TiO5S (space group Pnma, no. 62), hole carriers / r²SCAN + spin-orbit coupling / highest power factor over relaxation time (300 K) 17 ×10¹⁰ W/(m K² s) / highest power factor over relaxation time (600 K) 25 ×10¹⁰ W/(m K² s) / highest power factor over relaxation time (900 K) 29 ×10¹⁰ W/(m K² s)
bonaccordite (Ni2FeO5B) / r²SCAN+U and HSE06 / strongest infrared line 1220 cm-1 / strongest infrared line's intensity 1495 km/mol / total infrared intensity 7236 km/mol / highest polar longitudinal frequency 1338 cm-1
orthorhombic Nb2BaO6 (space group C2221, no. 20) / DFT (r2SCAN) / elastic constant (C44) 42.3 GPa / elastic constant (C55) 59.4 GPa / elastic constant (C66) 58.8 GPa
Cu4Sc3Ge4 (space group Immm, no. 71) / DFT (r2SCAN) / phonon energy below which half of the resistivity at 77 K lies 14 meV
IrMgO4 (space group P21/c, no. 14) / DFT (r2SCAN) / energy of formation -1.46 eV/atom
Y15LaO24 (space group C2, no. 5), negative charge carriers (e⁻) / HSE06 + spin-orbit coupling / highest power factor over relaxation time (300 K) 3.0 ×10¹⁰ W/(m K² s) / highest power factor over relaxation time (600 K) 7.9 ×10¹⁰ W/(m K² s) / highest power factor over relaxation time (900 K) 13 ×10¹⁰ W/(m K² s)
BaSr3Si2 (space group Pmc21) / DFT (r2SCAN) / largest shear thickness coupling k2 1.0 % / largest clamped film e31f 0.30 C/m² / largest harvesting figure 0.34 GPa
WCuO4 (space group P-1, no. 2), calculated at 300 K / DFT (r2SCAN) / lattice thermal conductivity within one 100 nm grain (a) 3.3 W/(m K) / lattice thermal conductivity within one 100 nm grain (b) 2.9 W/(m K) / lattice thermal conductivity within one 100 nm grain (c) 3.5 W/(m K)
MgCdZn2S4 (space group I-42m) / DFT (r2SCAN) / largest shear thickness coupling k2 2.6 % / largest clamped film e31f 0.26 C/m² / largest harvesting figure 1.0 GPa
Cu2B2SeS3 (space group C2) / DFT (r2SCAN) / mean phonon frequency (Cu) 137 cm-1 / mean phonon frequency (B) 551 cm-1 / mean phonon frequency (Se) 196 cm-1 / mean phonon frequency (S) 325 cm-1
TiZn2F8 (space group C2/m, no. 12) / DFT (r2SCAN) / static permittivity 10.9
MoNbMg2O6 (space group R3, no. 146) / r²SCAN+U / highest phonon frequency 770 cm-1 / highest longitudinal phonon frequency at gamma 763 cm-1 / mean phonon frequency 374 cm-1 / Debye temperature of the mean phonon frequency 717 K / widest phonon gap 97 cm-1 / zero point energy 69.5 meV/atom
Ag2Al2SeS3 (space group C2) / DFT (r2SCAN) / largest Pockels coefficient 2.30 pm/V / largest n3r 29.7 pm/V / largest n3r over the permittivity along the field 3.75 pm/V
CdPd2Sm2 (space group P4/mbm, no. 127) / DFT (r2SCAN) / resistivity at 300 K (a) 38 μΩ cm / resistivity at 300 K (c) 53 μΩ cm
Pt2ZnNa2O6 (space group C2/m, no. 12) / DFT (r2SCAN) / rms displacement at 298 K (Pt, a) 0.052 Å / rms displacement at 298 K (Pt, b) 0.054 Å / rms displacement at 298 K (Pt, c) 0.069 Å / rms displacement at 298 K (O, a) 0.073 Å / rms displacement at 298 K (O, b) 0.075 Å / rms displacement at 298 K (O, c) 0.082 Å
Co4MnS8 (space group C2/m), at 600 K / DFT (r2SCAN) (remark: metallic, and in good metals electrons carry most of the heat; the lattice part leaves out scattering by electrons, so may be too high) / lattice thermal conductivity within one 100 nm grain (a) 0.95 W/(m K) / lattice thermal conductivity within one 100 nm grain (b) 5.3 W/(m K) / lattice thermal conductivity within one 100 nm grain (c) 3.6 W/(m K)
ZrBr (space group R-3m), holes / HSE06 + spin-orbit coupling / Seebeck coefficient at 900 K (doping 1e+18 per cm³) -1 μV/K / Seebeck coefficient at 900 K (doping 1e+19 per cm³) 3 μV/K / Seebeck coefficient at 900 K (doping 1e+20 per cm³) 35 μV/K / Seebeck coefficient at 900 K (doping 1e+21 per cm³) 44 μV/K
huntite-type TbFe3B4O12 / r²SCAN+U and HSE06 / largest longitudinal e 0.89 C/m² / largest longitudinal d 9.0 pC/N / largest shear d 21.5 pC/N / size of hydrostatic d 0.0 pC/N / largest longitudinal g 65.5 mV m/N / largest thickness coupling k2 2.0 %
CsTi2Cl7 (space group P21/m), at 300 K / r²SCAN+U+rVV10 / cubic forces at classical thermal displacements percent of harmonic 21 / four phonon percent of heat carrying phonons scattering 14 / tunnelling percent of conductivity 19
Ho2O2CN2 (space group P-3m1, no. 164) / DFT (r2SCAN) / highest phonon frequency 2234 cm-1 / highest longitudinal phonon frequency at gamma 2234 cm-1 / mean phonon frequency 455 cm-1 / Debye temperature of the mean phonon frequency 874 K / widest phonon gap 718 cm-1 / zero point energy 84.7 meV/atom
AlBiTeCl4 (space group I-4, no. 82) / r²SCAN and r²SCAN+rVV10 / static permittivity 9.1
SrLaCuGaO5 (space group Cm) / DFT (r2SCAN) / calculated non-polar reference's band gap 0.62 eV
Na2SrMg(PO4)2 (space group C2/c), electrons / HSE06 + spin-orbit coupling / Seebeck coefficient at 300 K (doping 1e+18 per cm³) -395 μV/K / Seebeck coefficient at 300 K (doping 1e+19 per cm³) -205 μV/K / Seebeck coefficient at 300 K (doping 1e+20 per cm³) -64 μV/K
CuCoSnS4 (space group Imma) / DFT (r2SCAN) / mean phonon frequency (Cu) 121 cm-1 / mean phonon frequency (Co) 236 cm-1 / mean phonon frequency (Sn) 149 cm-1 / mean phonon frequency (S) 283 cm-1